First-principles data

| Compound | Space group | Case | Functional | Remark | Result |
|---|---|---|---|---|---|
| cubic Y2O3 | Ia-3 | Hf on Y's site next to interstitial H, in its lowest form at each charge | HSE | the pair may not be bound; not checked against measurements | lowest principal value of the elastic dipole (positive if it expands the crystal) (charge +2, Fermi level at the valence band top) -5.6 eV; middle principal value of the elastic dipole (positive if it expands the crystal) (charge +2, Fermi level at the valence band top) -2.0 eV; highest principal value of the elastic dipole (positive if it expands the crystal) (charge +2, Fermi level at the valence band top) -1.1 eV |
| 4H-carborundum | - | vacancy-Sc pair (Vac_{C}–Sc_{Si}), most stable configuration of each charge state | DD-r2SCAN | not checked against measurements | lowest principal value of the elastic dipole (positive if it expands the crystal) (charge +1, Fermi level at the valence band top) 0.5 eV; middle principal value of the elastic dipole (positive if it expands the crystal) (charge +1, Fermi level at the valence band top) 8.1 eV; highest principal value of the elastic dipole (positive if it expands the crystal) (charge +1, Fermi level at the valence band top) 13.8 eV |
| zincblende indium monophosphide | - | Au in an interstitial position (Au_{i}), minimum-energy geometry along the jump path | GGA-PBEsol | a rival form or path lies close; the same calculation in r2SCAN missed its lab check | lowest principal value of the elastic dipole (positive if it expands the crystal) (charge +1, Fermi level at the valence band top) 7.6 eV; middle principal value of the elastic dipole (positive if it expands the crystal) (charge +1, Fermi level at the valence band top) 7.9 eV; highest principal value of the elastic dipole (positive if it expands the crystal) (charge +1, Fermi level at the valence band top) 7.9 eV |
| rhombohedral perovskite lanthanum aluminum oxide | - | vacancy-Hf pair (Vac_{La}–Hf_{Al}), most stable configuration of each charge state | r²SCAN | rough, as the host's stress is far from linear; not checked against measurements | lowest principal value of the elastic dipole (positive if it expands the crystal) (charge -2, Fermi level at the valence band top) 11.9 eV; middle principal value of the elastic dipole (positive if it expands the crystal) (charge -2, Fermi level at the valence band top) 18.3 eV; highest principal value of the elastic dipole (positive if it expands the crystal) (charge -2, Fermi level at the valence band top) 20.1 eV |
| wurtzite gallium mononitride | - | F-Be pair (F_{N}–Be_{Ga}), most stable configuration of each charge state | r²SCAN | not checked against measurements | lowest principal value of the elastic dipole (positive if it expands the crystal) (charge -1, Fermi level at the valence band top) -13.3 eV; middle principal value of the elastic dipole (positive if it expands the crystal) (charge -1, Fermi level at the valence band top) -1.4 eV; highest principal value of the elastic dipole (positive if it expands the crystal) (charge -1, Fermi level at the valence band top) 6.6 eV |
| m-hafnium dioxide | - | S-Al pair (S_{O}–Al_{Hf}), most stable configuration of each charge state | r²SCAN | not checked against measurements | lowest principal value of the elastic dipole (positive if it expands the crystal) (charge +3, Fermi level at the valence band top) -5.5 eV; middle principal value of the elastic dipole (positive if it expands the crystal) (charge +3, Fermi level at the valence band top) 9.9 eV; highest principal value of the elastic dipole (positive if it expands the crystal) (charge +3, Fermi level at the valence band top) 12.3 eV |
| diamond cubic elemental silicon | Fd-3m | Te-S pair (Te_{Si}–S_{Si}), most stable configuration of each charge state | DD-r2SCAN | - | lowest principal value of the elastic dipole (positive if it expands the crystal) (charge 0) 5.1 eV; middle principal value of the elastic dipole (positive if it expands the crystal) (charge 0) 5.1 eV; highest principal value of the elastic dipole (positive if it expands the crystal) (charge 0) 9.0 eV |
| ZB gallium monoarsenide | - | vacancy-Si pair (Vac_{Ga}–Si_{As}), most stable configuration of each charge state | r²SCAN | - | lowest principal value of the elastic dipole (positive if it expands the crystal) (charge -2, Fermi level at the valence band top) -14.1 eV; middle principal value of the elastic dipole (positive if it expands the crystal) (charge -2, Fermi level at the valence band top) -2.7 eV; highest principal value of the elastic dipole (positive if it expands the crystal) (charge -2, Fermi level at the valence band top) -2.7 eV |